Simulation summary

monoclinic HfO2 (space group P21/c), Nb on Hf's site next to S on O's site, charge 0, spin 1/2, on the O site with 3 Hf at a mean 2.08 Å, about C1 symmetry by PBEsol on HSE06 geometries => integrated spin density summed over all Hf sites 0.09 electrons, integrated spin density summed over all Nb sites 0.66 electrons, integrated spin density summed over all O sites 0.22 electrons, integrated spin density summed over all S sites 0.03 electrons
ordered Hf$_{0.5}$Zr$_{0.5}$O$_2$ (space group Pc), substitutional Mg impurity at the Hf site next to a substitutional Ti impurity at the Hf site, polar orthorhombic, layer-by-layer Hf/Zr ordering on (001), defect charge -1, total spin 1/2, defect point group ≈ C1 by DFT-HSE06 (remark: this charge is never the stable one) => integrated spin density summed over all Hf sites -0.01 electrons, integrated spin density summed over all Mg sites -0.01 electrons, integrated spin density summed over all O sites 1.03 electrons, integrated spin density summed over all Ti sites 0.00 electrons, integrated spin density summed over all Zr sites -0.02 electrons